{"formula": "the gas-phase ion-pair formation e⁻ + MoHF → MoF⁺ + H⁻ + e⁻", "xc": "r²SCAN-D4//ωB97X-D3(BJ)", "remark": "not checked against measurements", "thermochemical onset at 0 K [eV]": 10.11}
{"formula": "dissociative electron attachment to gas-phase POCl3 yielding Cl⁻ and POCl2", "xc": "r²SCAN-D4//ωB97X-D3(BJ)", "remark": "not checked against measurements", "thermochemical onset at 0 K [eV]": -0.01}
{"formula": "HfF4(s)", "sg": "C2/c", "case": "etch reaction HfF4(s) + 3 CH4(g) → HfF(CH3)3(g) + 3 HF(g)", "xc": "ωB97M-V//r²SCAN+rVV10", "remark": "only r2SCAN+rVV10 has a lab check's verdict", "energy of the overall reaction per atom removed [eV]": 9.80}
{"formula": "gaseous AsF", "case": "name: arsenic monofluoride", "xc": "binary-encounter-Bethe (BEB) theory on Hartree-Fock orbitals with an ωB97M-V threshold", "remark": "not checked against measurements", "σ_max (total electron-impact ionization) [Å²]": 4.58, "electron kinetic energy at the ionisation cross-section peak (E_peak) [eV]": 73}
{"formula": "Li3Pb", "sg": "Fm-3m", "case": "r2SCAN structure", "xc": "LAK + Boltzmann transport with a constant mean free path", "remark": "the same calculation in r2SCAN missed its lab check", "weak-field ordinary Hall coefficient at 295 K [×10⁻¹⁰ m³/C]": 2.44}
{"formula": "one Al atom on free-standing pristine graphene, at 2% biaxial tension", "case": "where it lands", "xc": "r²SCAN+rVV10", "q_Bader(Al) [e]": 0.84, "shortest Al-C distance [angstrom]": 2.54}
{"formula": "polar o-phase (Pca21) HfO2 (010) film with 8 layers of metal ions and vacuum on both sides", "case": "polar axis c, bare", "xc": "HSE06 on r²SCAN+rVV10 geometries", "remark": "this method missed its lab check; the k-mesh can miss a band edge", "ionisation potential from the bulk valence band maximum averaged over the two faces [eV]": 8.57}
{"formula": "Sb + Os system (two neutral atoms in free space)", "case": "lowest electronic state found", "xc": "scalar-relativistic r²SCAN", "excitation energy from the lowest to the next electron configuration found at 1.3 Å [eV]": 0.02, "excitation energy from the lowest to the next electron configuration found at 1.5 Å [eV]": 0.62, "excitation energy from the lowest to the next electron configuration found at 2 Å [eV]": 0.63, "excitation energy from the lowest to the next electron configuration found at 2.2 Å [eV]": 0.27}
{"formula": "O atom transfer from adsorbed MoOCl to the Si-terminated (112) surface of tetragonal MoSi2, leaving MoCl*", "xc": "RPBE//rev-vdW-DF2", "transition-state energy relative to the adsorbed reactant [eV]": 1.14}
{"formula": "IrGe", "sg": "Pnma", "case": "r2SCAN structure, axes b < a < c", "xc": "HSE06 hybrid DFT", "ρ₀λ product along a (constant mean free path approximation) [×10⁻¹⁶ Ω m²]": 20.2, "resistivity–mean free path product for transport along b, constant-λ approximation [×10⁻¹⁶ Ω m²]": 7.82, "resistivity–mean free path product for transport along c, constant-λ approximation [×10⁻¹⁶ Ω m²]": 12.0, "product of bulk resistivity and electron mean free path ρ0λ (constant λ, conductivity averaged over directions) [×10⁻¹⁶ Ω m²]": 11.5}
{"formula": "Si(100)-(2×1), with one NH2 and one H on each dimer, and every NH2 on the same side of the row", "case": "reaction C4H9S* → C4H8 + SH* at a full inhibitor layer of butanethiol (bound by BuSH + NH2* → C4H9S* + NH3; 3.4 per nm²), 1.18 nm² cell", "xc": "transition-state theory on HSE06-D3(BJ)//r²SCAN+rVV10", "remark": "r2SCAN+rVV10 missed its lab check on layers' densities and losses", "log10 of the net rate per site in s⁻¹ at 150 °C, ignoring competing reactions": -16.2, "log10 of the net rate per site in s⁻¹ at 250 °C, ignoring competing reactions": -10.3, "log10 of the net rate per site in s⁻¹ at 350 °C, ignoring competing reactions": -6.3, "log10 of the net rate per site in s⁻¹ at 450 °C, ignoring competing reactions": -3.3}
{"formula": "β-Si3N4(10-10) slab, initially clean, following replacement of nitrogen by chlorine (3.0 N nm⁻², 3 Cl for each)", "case": "reaction N(surface) + 3/2 Cl2(g) → 3 Cl(surface) + 1/2 N2(g), 1.32 nm² cell", "xc": "rev-vdW-DF2//r²SCAN+rVV10", "remark": "not checked against measurements; a rebuilt layer, which a real surface needn't reach; this coverage is unstable against its neighbours, or a lower structure was missed", "mean ΔE_rxn from zero up to this coverage [eV]": -5.54}
{"formula": "O_Pd defect 2.3 Å below the Pd(111) surface", "case": "O relaxes off the site", "xc": "rev-vdW-DF2", "height of O relative to the top atomic plane of the clean surface [angstrom]": -0.79, "displacement Δr of O from its nominal lattice site [angstrom]": 1.47, "closest oxygen–palladium contact distance [angstrom]": 1.93, "q_Bader(O) [e]": -0.66, "largest atomic displacement in the host lattice [angstrom]": 0.16}
{"formula": "Sb + La system (two neutral atoms in free space)", "case": "lowest electronic state found, relative to the separate atoms", "xc": "scalar-relativistic ωB97M-V", "remark": "not checked against measurements", "interaction energy at a separation of 0.35 Å [eV]": 10251.0, "interaction energy at a separation of 0.4 Å [eV]": 7136.6, "interaction energy at a separation of 0.45 Å [eV]": 5104.5, "interaction energy at a separation of 0.5 Å [eV]": 3736.7, "interaction energy at a separation of 0.6 Å [eV]": 2051.1, "interaction energy at a separation of 0.7 Å [eV]": 1227.7}
{"formula": "bare W(110) surface", "case": "reaction HBpin → B(pin)* + H* (HBpin = pinacolborane), 1.13 nm² cell", "xc": "optB88-vdW//r²SCAN+rVV10", "remark": "not checked against measurements", "reaction energy from the separated reactants to the adsorbed products [eV]": -1.98}
{"formula": "a free-standing (011) film of 8 cation layers cut from polar orthorhombic (Pca21) Hf0.5Zr0.5O2", "case": "polar axis c, Hf and Zr in alternate planes, in-plane lattice relaxed, with areas as cut, bare, faces named by its polarization as cut", "xc": "r²SCAN+rVV10", "remark": "this method missed its lab check; the film left that phase as it relaxed, and what it became depends on the search", "Δd_1,2/d_bulk (cation layers counted from the positive-polarization face) [%]": -38.5, "Δd_2,3/d_bulk (cation layers counted from the positive-polarization face) [%]": 45.1, "Δd_3,4/d_bulk (cation layers counted from the positive-polarization face) [%]": -31.5, "Δd_4,5/d_bulk (cation layers counted from the positive-polarization face) [%]": 41.2, "Δd_5,6/d_bulk (cation layers counted from the positive-polarization face) [%]": -31.5, "Δd_6,7/d_bulk (cation layers counted from the positive-polarization face) [%]": 45.1}
{"formula": "AlAs (aluminum arsenide)", "case": "migration of the B interstitial, path: the lowest for long-range travel, charge +1", "xc": "DFT (PBEsol)", "remark": "a rival form or path lies close; not checked against measurements", "minimum eigenvalue of ΔPij = Pij(saddle) − ⟨Pij(ground state)⟩, averaged over orientations, P being the elastic dipole tensor (positive for expansion) [eV]": -3.8, "middle principal value of the elastic dipole difference between the transition state and the orientational average of the ground state, positive for expansion [eV]": -3.1, "largest eigenvalue of ΔPij = Pij(saddle) − ⟨Pij(ground state)⟩ averaged over orientations (positive for lattice expansion) [eV]": -2.0}
{"formula": "gas-phase monomerization of [TaCl5]2", "xc": "B2GP-PLYP-D3(BJ)//ωB97X-D3(BJ)", "remark": "not checked against measurements", "bond dissociation energy at 0 K [eV]": 1.02}
{"formula": "gas-phase dissociation CuCl(NCMe)⁻ → CuCl⁻ + MeCN", "case": "NCMe: acetonitrile", "xc": "ωB97M-V//ωB97X-D3(BJ)", "remark": "not checked against measurements", "energy of dissociation at 0 K [eV]": 0.82}
{"formula": "Al-doped tetragonal (P42/nmc) Hf0.5Zr0.5O2 with Al on 6.25% of cation sites and compensating vacancies on 1.56% of O sites", "case": "clamped to the polar phase's (111) plane at -1% biaxial strain, in its own lowest orientation, one quasi-random Hf15Zr15Al2O63 cell", "xc": "DFT-LDA", "remark": "not checked against measurements; the tetragonal cell is distorted, and is tetragonal only on average", "smallest of the three pseudocubic lattice parameters [angstrom]": 5.005, "intermediate pseudo-cubic cell parameter [angstrom]": 5.025, "largest of the three pseudocubic cell lengths [angstrom]": 5.113}
{"formula": "one Sn atom on suspended single-layer 1H-MoTe2 with two vertically aligned Te vacancies, one per face", "case": "where it lands", "xc": "r²SCAN+rVV10", "q_Bader(Sn) [e]": 0.25, "site-projected moment of Sn (Hirshfeld scheme) [Bohr magnetons]": 0.27, "total magnetic moment [Bohr magnetons]": 2, "shortest Sn-Mo distance [angstrom]": 2.91}
{"formula": "one molybdenum atom on an unsupported, defect-free monolayer of 1T-SnS2", "xc": "HSE06+rVV10 on r²SCAN+rVV10 geometries", "remark": "not checked against measurements; assumes that the spin changes freely", "energy barrier for passing through the monolayer from its lowest-energy site [eV]": 3.62}
{"formula": "aqueous Ti(OH)3-OTi(OH)3 + H3PO4 reaction (Ti–O cleavage, TiO2 cluster model)", "case": "3 further explicit waters, etchant at 1 mol/L, a path on which the metal first binds the new group", "xc": "LC-ωPBE-D3(BJ)/SMD//B3LYP-D4", "remark": "this method missed its lab check; rough, as its top isn't a saddle; B3LYP-D4 and ωB97M-V disagree, so the saddle may be misplaced; the metal has fewer neighbors than in many solids, so may react far more easily than its film; the metal may hold too few waters; ωB97M-V's barriers on metals are below measured ones; forms with a further bridge, which can be much lower, were left out", "Δ‡G at 25 °C (greatest increase from the reactants or any preceding local minimum) [kJ/mol]": 40.9, "base-10 logarithm of the per-bond Eyring rate in s⁻¹ at 25 °C and an etchant concentration of 1 mol L⁻¹": 5.6}
{"formula": "adsorbed CH2OH on a ruthenium (10-15) surface already covered with 1.8 ethylbenzene molecules per square nanometer", "case": "1.69 nm² cell, PhEt: ethylbenzene", "xc": "optB88-vdW//rev-vdW-DF2", "remark": "the same calculation in rev-vdW-DF2 missed its lab check on clean surfaces", "energy of formation from CH4(g), H2O(g) and H2(g) [eV]": 0.80}